Within transition-state theory with Eckart tunneling on ωB97M-V//ωB97X-D3(BJ), the gas-phase protolysis WCl2I3 + HI → WClI4 + HCl (remark: this method missed its lab check on rates; strong spin-orbit coupling is left out) is found to have a log₁₀ of the second-order rate constant (cm³ molecule⁻¹ s⁻¹) in the infinite-pressure limit at 100 °C of -19.1, a log₁₀ of the second-order rate constant (cm³ molecule⁻¹ s⁻¹) in the infinite-pressure limit at 200 °C of -18.1, a log₁₀ of the second-order rate constant (cm³ molecule⁻¹ s⁻¹) in the infinite-pressure limit at 300 °C of -17.3 and a log₁₀ of the second-order rate constant (cm³ molecule⁻¹ s⁻¹) in the infinite-pressure limit at 400 °C of -16.8. Within PBEsol ΔSCF on r2SCAN+rVV10 geometries, a Cl atom (bonded to Si and Co of the surface) of reacted MoOCl4 (split into Cl2MoO (on Co and Si), Cl (on Si) and Cl (on Co and Si)) on pristine CoSi2(111) terminated by a complete Si–Co–Si triple layer (0.91 nm⁻² coverage) (remark: its lab check passed, but had no case like this; other products may be lower) is found to have a BE(Cl 2p3/2) relative to the Fermi edge with single-line experimental calibration of 198.91 eV. Within HSE06, Ru replacing Ge in zinc-blende GeSi in F-43m (remark: unreliable, as a larger cell changes the relaxation energy greatly) is found to have a Franck–Condon shift for hole capture at charge -1 of 0.26 eV. Substitutional Fe in diamond cubic Si in Fd-3m was studied in HSE06, where its nearest-neighbor Fe-Si distance (charge state +1) equals 2.40 Å and its iron displacement from the lattice site in the +1 charge state equals 0.02 Å. Mg on Al's site next to a vacancy of O in rhombohedral LaAlO3 in R-3c (charge +1, atom: Al with 5 O at 1.77 to 1.87 Å, 2.1 Å from the defect) was studied in HSE06 ΔSCF on r2SCAN geometries (remark: such values missed their lab check, which had only other elements), where its change in aluminum 2p binding energy from its perfect-crystal value equals 0.28 eV. Within r2SCAN, O_i in the interfacial region of HfSiO4 on Si(001) (0.8 Å into the Si from interface 2, the lower (001) face of Si against HfSiO4, bonded to 2 Si at charge 0, bonded to 1 Hf + 1 Si at charge -2) (remark: one site in one model; shallow levels aren't counted) is found to have a q for all EF within the Si band gap of 0.00 e. Within PW6B95-D3(BJ)//ωB97X-D3(BJ), the reactant complex of the gas-phase abstraction Ru(CH2CHCHCH2)(PhEt) + F → Ru(cyclo[C(CHCH3)CHCHCHCHCH])(CH2CHCHCH2) + HF (doublet; PhEt: ethylbenzene) (remark: not checked against measurements) is found to have an enthalpy change from the free reactants at 298 K of -240.1 kJ mol⁻¹. Within r2SCAN+rVV10, Ir replacing Zn in MgSe2Zn in P-4m2 (alloy with ordered site occupancies) (remark: the spin is unsure) is found to have a number of unpaired electrons per defect of charge +2 of 1, a number of unpaired electrons per defect of charge +1 of 2, a number of unpaired electrons per defect of charge 0 of 3, a number of unpaired electrons per defect of charge -1 of 2, a local magnetic moment on the Ir atom in charge state +2, within its PAW sphere of 0.48 μ_B and a local magnetic moment on the Ir atom in charge state +1, within its PAW sphere of 1.12 μ_B.